Calculations on the neutral point defect v$_{Bi}$ in SrBiCuSe$_{3}$ (No. 11) (Bi-rich chemical potentials) with r²SCAN+rVV10 yield a unrelaxed formation energy of 1.94 eV. Calculations on Y$_{3}$Al$_{5}$O$_{12}$(110) on AlSb(110) with r²SCAN+rVV10 yield a work of separation of 1.13 J/m² and an interface dipole of -1.32 eV. With DFT (r2SCAN), we obtain for MnZr$_{2}$TiS$_{6}$ (No. 146) an elastic constant (C44) of 44.6 GPa and an elastic constant (C14) of -6.3 GPa. With DFT (r2SCAN), we obtain for Ca$_{2}$IrGa$_{12}$ (No. 123) a field gradient Vzz (Ir) of -2.73 ×10²¹ V/m² and a field gradient's asymmetry (Ir) of 0.00. Calculations on MnPd$_{7}$Sb$_{2}$As$_{2}$ (No. 139) with r²SCAN + spin-orbit coupling yield an orbital moments (spins along c, Mn) of 0.013 μB and an orbital moments (spins along a, Mn) of 0.013 μB. With r²SCAN with HSE06 band edges, we obtain for the point defect v$_{N}$ in SrMoN$_{3}$ (No. 1) (crystallographic site 1a located at 0.65, 0.38, 0.68) (remark: further charges may be stable) a transition level above valence band (+2/+1) of 0.28 eV and a transition level below conduction band (+2/+1) of 1.15 eV. Calculations on HgK2Se2SnTe2 (No. 42) with r²SCAN+rVV10 yield a quadrupole coupling size (Hg) of 75.2 MHz and a highest NQR line (Hg) of 40.7 MHz. Calculations on SrPt$_{4}$As$_{6}$ (No. 15) with GW (G₀W₀@HSE06) yield a computed least direct gap of 0.52 eV, a computed band gap with spin-orbit coupling of 0.49 eV and a computed least direct gap with spin-orbit coupling of 0.56 eV. With DFT (r2SCAN), we obtain for Ir-193 Mossbauer data on Fe$_{3}$RhIr (No. 63) a quadrupole splitting (Ir) of 0.23 mm/s, a field gradient Vzz (Ir) of 1.50 ×10²¹ V/m² and a field gradient's asymmetry (Ir) of 0.08. Calculations on the point defect Co$_{Nb}$ in AgNb$_{3}$O$_{8}$ (No. 72) (8j site at (0.24, 0.23, 0), in equilibrium with the host's decomposition products) with r²SCAN with HSE06 band edges (remark: further charges may be stable) yield a formation energy with Fermi level in mid gap of 1.68 eV. Calculations on a vacancy of Ge next to a vacancy of Ge in diamond-cubic Ge (Fd-3m) with hybrid DFT (HSE06) yield a transition level above valence band (-2/-3) of 0.45 eV, a transition level below conduction band (-2/-3) of 0.30 eV, a transition level above valence band (-3/-4) of 0.65 eV and a transition level below conduction band (-3/-4) of 0.10 eV. With r²SCAN with HSE06 band edges, we obtain for the point defect Fe$_{Ta}$ in Y$_{3}$TaO$_{7}$ (No. 20) (at the allowed chemical potentials that minimize its formation energy) (remark: further charges may be stable) a formation energy with Fermi level at valence band top (charge +1) of 0.22 eV and a formation energy with Fermi level at valence band top (charge 0) of 0.94 eV. With r²SCAN + spin-orbit coupling, we obtain for LuCoSn (Pnma) an orbital moments (spins along c, Lu) of 0.007 μB. Calculations on Pd$_{7}$Pt$_{2}$ (No. 162) with r²SCAN + spin-orbit coupling yield an orbital moments (spins along c, Pt) of 0.165 μB and an orbital moments (spins along [1 −1 0], Pt) of 0.187 μB. Calculations on the neutral point defect v$_{Cu}$ in weberite Na$_{2}$CuGaF$_{7}$ (4b lattice site, (x, y, z) = (0, 0.5, 0), Cu-rich chemical potential limit) with DFT (r2SCAN) yield a unrelaxed formation energy of 5.20 eV. Calculations on PrB$_{6}$(111) on TaN(10$\bar{1}$0) [P$\bar{6}$2m] with r²SCAN+rVV10 yield a work of separation of 3.22 J/m², a shortest distance across of 2.24 Å and a contact potential of -0.63 eV. With HSE06 + spin-orbit coupling, we obtain for SrCd$_{2}$P$_{2}$ (No. 164) a undoped conductivity over relaxation time (a, 900 K) of 0.00061 ×10¹⁸ per Ω m s and a undoped conductivity over relaxation time (c, 900 K) of 0.00033 ×10¹⁸ per Ω m s. Calculations on the 193Ir Mössbauer spectrum of Mg4IrPt3 (P4/mmm) with DFT (r2SCAN) yield a quadrupole splitting (Ir) of 0.77 mm/s, a field gradient Vzz (Ir) of 4.99 ×10²¹ V/m² and a field gradient's asymmetry (Ir) of 0.00. Calculations on Fe$_{61}$Ti$_{9}$B$_{7}$P$_{23}$ glass (at.%) with DFT (r2SCAN) (remark: a learned potential made the glass; the density missed its lab check) yield a mean coordination by solid-angle shells of 11.655 and a mean bond length by solid-angle shells of 2.539 Å. Calculations on FeIrS4 (P21/c) with DFT (r2SCAN) yield a field gradient Vzz (Ir) of -4.09 ×10²¹ V/m², a field gradient's asymmetry (Ir) of 0.82, a quadrupole coupling size (Ir) of 80.6 MHz and a highest NQR line (Ir) of 44.6 MHz. Calculations on Y$_{4}$IrAg (No. 216) with DFT (r2SCAN) yield a field gradient Vzz (Ir) of 25.2 ×10²¹ V/m², a field gradient's asymmetry (Ir) of 0.00, a quadrupole coupling size (Ir) of 497 MHz and a highest NQR line (Ir) of 248 MHz. With r²SCAN+rVV10, we obtain for BaAg$_{2}$SiSe$_{2}$S$_{2}$ (No. 5) a rms displacement at 298 K (Ag, a) of 0.144 Å, a rms displacement at 298 K (Ag, b) of 0.205 Å, a rms displacement at 298 K (Ag, c) of 0.142 Å, a rms displacement at 298 K (Ba, a) of 0.126 Å, a rms displacement at 298 K (Ba, b) of 0.104 Å and a rms displacement at 298 K (Ba, c) of 0.124 Å. With r²SCAN with HSE06 band edges, we obtain for interstitial O in parawollastonite (CaSiO3) (P21/c) a zero phonon line (hole capture at charge -2) of 3.53 eV. Calculations on the AlN/InGaN (In fraction 0.1875) interface (substrate: GaN(0001)) with HSE06 + spin-orbit coupling (remark: this method failed a lab check: barrier for holes) yield a hole barrier from the first layer into the second of -0.671 eV. Calculations on Ba on Si's site in amorphous Si2N2O with hybrid DFT (HSE06) (remark: this method missed its lab check in oxides; a learned potential made the glass; only 3 of 6 sites gave a value) yield a standard deviation over sites of the vertical level above valence band (charge -1 to -2) of 0.42 eV. Calculations on electrons in NbSiSb (P4/nmm) with HSE06 + spin-orbit coupling yield a Seebeck coefficient at 300 K (doping 1e+21 per cm³) of -6 μV/K. Calculations on Sm2Te5 (Cmcm) with r²SCAN+rVV10 yield a daylight through a 10 nm film of 59 %. With DFT (r2SCAN), we obtain for Nb$_{3}$Au$_{2}$ (No. 139) a field gradient Vzz (Au) of -20.1 ×10²¹ V/m², a field gradient's asymmetry (Au) of 0.00, a quadrupole coupling size (Au) of 266 MHz and a highest NQR line (Au) of 133 MHz. Calculations on LiMn$_{3}$(HSeO$_{3}$)$_{6}$(SeO$_{3}$)$_{2}$ (No. 148) (300 K) with r²SCAN+U yield a four phonon percent of heat carrying phonons scattering of 7 and a tunnelling percent of conductivity of 31. With DFT (r2SCAN), we obtain for TaNiIr (P63/mmc) a field gradient Vzz (Ir) of -25.2 ×10²¹ V/m², a field gradient's asymmetry (Ir) of 0.00, a quadrupole coupling size (Ir) of 497 MHz and a highest NQR line (Ir) of 249 MHz. Calculations on Ir-193 Mossbauer data on MoIrSi (No. 62) with DFT (r2SCAN) yield a quadrupole splitting (Ir) of -0.21 mm/s, a field gradient Vzz (Ir) of -1.29 ×10²¹ V/m² and a field gradient's asymmetry (Ir) of 0.58. Calculations on Au-197 Mossbauer data on Ca$_{3}$Ag$_{8}$Au (No. 160) with DFT (r2SCAN) yield a quadrupole splitting (Au) of -0.05 mm/s.